Calculated properties

## Ag2CdGeSeTe3 [Cm], Cr(Ge), at the chemical potential limit most favorable to the defect
r²SCAN+rVV10 with HSE06 band edges results
remark: further charges may be stable
midgap formation energy: 1.53 eV